{"compound": "tetragonal Zr-Al compound Zr2Al", "space_group": "I4/mcm, no. 140", "system": "r2SCAN-optimized geometry", "method": "HSE06 + Boltzmann transport with a constant mean free path", "remark": "the same calculation in r2SCAN missed its lab check", "apparent carrier density 1/(e·abs(⟨R_H⟩)) at 295 K [×10²² cm⁻³]": 7.27, "carrier Hall mobility normalised to a mean free path of 1 nm at 295 K [cm2/V·s]": 0.616}
{"compound": "tetragonal strontium niobium oxide Sr2Nb5O9", "space_group": "P4/mmm, no. 123", "system": "r2SCAN-optimized geometry", "method": "r2SCAN + Boltzmann transport with a constant mean free path", "remark": "this method missed its lab check; so anisotropic that a polycrystal's value can lie far from the mean", "apparent carrier density 1/(e·abs(⟨R_H⟩)) at 295 K [×10²² cm⁻³]": 1.93, "carrier Hall mobility normalised to a mean free path of 1 nm at 295 K [cm2/V·s]": 1.08}
{"compound": "tetragonal lanthanum ruthenium aluminum boride LaRu2Al2B", "space_group": "P4/mmm, no. 123", "system": "r2SCAN-optimized geometry", "method": "LAK + Boltzmann transport with a constant mean free path", "remark": "the same calculation in r2SCAN missed its lab check", "apparent carrier density 1/(e·abs(⟨R_H⟩)) at 295 K [×10²² cm⁻³]": 1.02, "carrier Hall mobility normalised to a mean free path of 1 nm at 295 K [cm2/V·s]": 2.54}
{"compound": "hexagonal lithium cobalt germanide LiCo6Ge6", "space_group": "P6/mmm, no. 191", "system": "r2SCAN-optimized geometry", "method": "HSE06 + Boltzmann transport with a constant mean free path", "remark": "the same calculation in r2SCAN missed its lab check; the mean Hall coefficient's sign depends on the scattering that is assumed; so anisotropic that a polycrystal's value can lie far from the mean", "apparent carrier density 1/(e·abs(⟨R_H⟩)) at 295 K [×10²² cm⁻³]": 11.8, "carrier Hall mobility normalised to a mean free path of 1 nm at 295 K [cm2/V·s]": 0.340}
{"compound": "tetragonal hafnium antimonide HfSb2", "space_group": "P4/nmm, no. 129", "system": "r2SCAN-optimized geometry", "method": "r2SCAN + SOC + Boltzmann transport with a constant mean free path", "remark": "the same calculation in r2SCAN missed its lab check; may not be converged; so anisotropic that a polycrystal's value can lie far from the mean", "apparent carrier density 1/(e·abs(⟨R_H⟩)) at 295 K [×10²² cm⁻³]": 4.20, "carrier Hall mobility normalised to a mean free path of 1 nm at 295 K [cm2/V·s]": 0.708}
{"compound": "tetragonal Mg-Ga compound Mg2Ga5", "space_group": "I4/mmm, no. 139", "system": "r2SCAN-optimized geometry", "method": "PBEsol + Boltzmann transport with a constant mean free path", "remark": "the same calculation in r2SCAN missed its lab check", "apparent carrier density 1/(e·abs(⟨R_H⟩)) at 295 K [×10²² cm⁻³]": 2.08, "carrier Hall mobility normalised to a mean free path of 1 nm at 295 K [cm2/V·s]": 1.69}
{"compound": "Heusler ScCu2Ga", "space_group": "Fm-3m, no. 225", "system": "r2SCAN-optimized geometry", "method": "r2SCAN + Boltzmann transport with a constant mean free path", "remark": "this method missed its lab check", "apparent carrier density 1/(e·abs(⟨R_H⟩)) at 295 K [×10²² cm⁻³]": 2.43, "carrier Hall mobility normalised to a mean free path of 1 nm at 295 K [cm2/V·s]": 1.97}
{"compound": "orthorhombic Sr-Cd compound SrCd2", "space_group": "Imma, no. 74", "system": "r²SCAN geometry, a < b < c setting", "method": "r2SCAN + SOC + Boltzmann transport with a constant mean free path", "remark": "the same calculation in r2SCAN missed its lab check", "apparent carrier density 1/(e·abs(⟨R_H⟩)) at 295 K [×10²² cm⁻³]": 17.7, "carrier Hall mobility normalised to a mean free path of 1 nm at 295 K [cm2/V·s]": 0.166}